amorphous InGaZnO4 cooled from the melt at 270 K/ps, O atom (bonded to 3 In and 1 Zn at 1.89 to 2.32 Å), no defects, quench #4 / r²SCAN with semicore states (remark: such values missed their lab check; a learned potential made the glass) / ¹⁷O quadrupole coupling constant (C_Q) 2.61 MHz